DFT results

compound, symmetry, system, functional, remark, surface energy [J/m²]
ScAuAgGa(110) surface, F-43m, t_film = 6.9 Å, r2SCAN+SOC, doubtful: it includes the strain energy of another functional's geometry, 1.1
Pb4CdS5(001) surface, I4/m, t_film = 11.7 Å, DFT (PBEsol), -, 0.2
Ca2SF2(11-20) surface, P-3m1, t_film = 9.7 Å, HSE06 hybrid DFT, -, 0.7
BaPt4In6(001) surface, I-42m, t_film = 14.9 Å, DFT (PBEsol), -, 1.1